Q: What does DFT (PBEsol) give for a P-on-S substitution (site 1 of 3) in a sheet of S3SnTeZr (site fraction 1/18)?
A: The energy of substitution is 2.1 eV.

Q: What does rev-vdW-DF2 give for a Sb-on-Nb substitution in rhombohedral NbTe8Zr3 (space group R-3m) (site fraction 1/4) (remark: doubtful: it includes the strain energy of another functional's geometry)?
A: The energy of substitution is 1.6 eV.

Task: estimate the rVV10 result for a Te-on-Se substitution (site 3 of 4) in orthorhombic Nb2ReSe8W (space group Pmm2) (site fraction 1/16).
Answer: energy of substitution 0.5 eV

Q: What does DFT (PBEsol) give for Au substituting for Pd (site 1 of 2) in D022 VPd3 (space group I4/mmm) (1 in 24) (remark: doubtful)?
A: The energy of substitution is 0.1 eV.

Q: What does PET-OMAD-S (machine-learned potential) give for a Pb-on-Sn substitution (site 1 of 2) in tetragonal La8PSn5 (space group I-4) (site fraction 1/10)?
A: The energy of substitution is 0.4 eV.

Task: estimate the r2SCAN+rVV10+SOC result for a Zn-on-In substitution in hexagonal Al2CIn (space group P63/mmc) (site fraction 1/8).
Answer: energy of substitution 0.3 eV

Q: What does r2SCAN meta-GGA give for W substituting for Ta in Ta2GaC MAX phase (space group P63/mmc) (1 in 16)?
A: The energy of substitution is 1.3 eV.

Q: What does N12 give for Ge substituting for Al (4-fold site) in Ca2Al2O5 (space group Ima2) (1 in 8) (remark: doubtful: it includes the strain energy of another functional's geometry)?
A: The energy of substitution is 5.0 eV.

Q: What does r2SCAN+rVV10 give for a Co-on-Zn substitution in tetragonal Au2SnSrZn (space group I-4m2) (site fraction 1/5) (remark: doubtful: it includes the strain energy of another functional's geometry)?
A: The energy of substitution is 1.3 eV.

Task: estimate the r2SCAN+SOC result for Sn substituting for Al in HfPdAgAl (space group F-43m) (1 in 8) (remark: doubtful: it includes the strain energy of another functional's geometry).
Answer: energy of substitution 0.4 eV

Q: What does r2SCAN meta-GGA give for a vanadium-on-Ti substitution in trigonal O9RhSr3Ti2 (space group P-3m1) (site fraction 1/6)?
A: The energy of substitution is 1.5 eV.

Q: What does HSE06 hybrid DFT give for a Hf-on-Ta substitution in tetragonal CuGa2Ta (space group P4/mmm) (site fraction 1/8)?
A: The energy of substitution is -0.8 eV.